First-principles data

We ran the study of adsorption in BEEF-vdW (on RPBE's structures) on the (110) surface of AgAuZn2 (space group Fm-3m) and found that its spread of the adsorption energy of OH over BEEF-vdW's ensemble is 0.32 eV, its spread of the adsorption energy of Cl over BEEF-vdW's ensemble is 0.27 eV and its spread of the adsorption energy of Cl less that of OH over BEEF-vdW's ensemble is 0.14 eV. We ran the study of adsorption in BEEF-vdW (on RPBE's structures) on the (111) face of cubic intermetallic NiCu3 (space group #221) and found that its spread of the adsorption energy of OH over BEEF-vdW's ensemble is 0.20 eV, its spread of the adsorption energy of Cl over BEEF-vdW's ensemble is 0.12 eV and its spread of the adsorption energy of Cl less that of OH over BEEF-vdW's ensemble is 0.16 eV. When the (110) face of cubic intermetallic LiHf2Re (space group #225) (slab: large) is calculated with the study of adsorption in BEEF-vdW (on RPBE's structures), the spread of the adsorption energy of OH over BEEF-vdW's ensemble is 0.27 eV.